We ran r2SCAN+rVV10 on TiI4 adsorbed on pristine TiN(100) (slab cell with a surface area of 1.16 nm²) and found that its μ_cell(after adsorption) − μ_cell(before adsorption), positive for the positive end outward is -1.04 e Å, its Φ(with adsorbate) − Φ(without adsorbate) is 1.58 eV, its ZPE correction to the adsorption energy is 0.02 eV and its adsorption entropy ΔS_ads at 250 °C and 1 bar, harmonic approximation is -203 J/(mol K).

We ran r2SCAN+rVV10 on tetrakis(dimethylamido)molybdenum adsorbed on amorphous SiO2 with 4.1 OH per nm² (1.45 nm² cell) (remark: one patch of a glass that a learned potential made; the slab has a lower form) and found that its μ_cell(after adsorption) − μ_cell(before adsorption), positive for the positive end outward is 0.68 e Å, its ZPE correction to the adsorption energy is 0.06 eV and its adsorption entropy ΔS_ads at 250 °C and 1 bar, harmonic approximation is -224 J/(mol K).

When (3-aminopropyl)triethoxysilane adsorbed on a-Al2O3 with a surface OH coverage of 7.2 per nm² (slab cell with a surface area of 1.11 nm²) is calculated with r2SCAN+rVV10 (remark: crowded by its periodic images; one patch of a glass that a learned potential made; the slab has a lower form), the μ_cell(after adsorption) − μ_cell(before adsorption), positive for the positive end outward is 0.63 e Å, the ZPE correction to the adsorption energy is 0.13 eV and the adsorption entropy ΔS_ads at 250 °C and 1 bar, harmonic approximation is -254 J/(mol K).

When dicarbonyl(methylcyclopentadienyl)(nitrosyl)molybdenum adsorbed on β-Si3N4(0001) slab carrying 6.0 OH and 6.0 NH surface groups per nm² (slab cell with a surface area of 1.50 nm²) is calculated with r2SCAN+rVV10 (remark: the slab has a lower form), the μ_cell(after adsorption) − μ_cell(before adsorption), positive for the positive end outward is 0.48 e Å, the ZPE correction to the adsorption energy is 0.02 eV and the adsorption entropy ΔS_ads at 250 °C and 1 bar, harmonic approximation is -189 J/(mol K).